Calculated properties

## elementary step CH3CCHC(CH)O* + O* → CH3CCHC(C)O* + OH* on Mo(321)
r2SCAN+rVV10//rev-vdW-DF2 results
remark: the same calculation in rev-vdW-DF2 missed its lab check
activation barrier from the separately adsorbed reactants: 1.21 eV